Calculated properties

At the r2SCAN level, O at the Σ3 (112)[1-10] symmetric tilt grain boundary in fcc Cu (interstitial, 1.6 solute atoms per nm²) shows a minimum O-Cu distance of 1.95 angstrom, a Bader charge on the oxygen solute of -1.11 e and a grain boundary expansion relative to the clean boundary, measured along the boundary normal of 0.20 angstrom.